Simulation summary

Within r2SCAN+rVV10, one Ne atom in low-density amorphous SiO₂ network (at one cell's bottleneck, centred 2.93 Å from the nearest atom of the undisturbed glass, closest contact Ne to O 2.95 Å, at the transition state) (remark: the glass is a bond-switching model; a lower path may be missing; the top is approximate, as no saddle converged) is found to have a net Bader charge of the neon atom of -0.01 e, a maximum atomic displacement of the glass of 0.01 Å and an E_strain (glass) of 0.00 eV.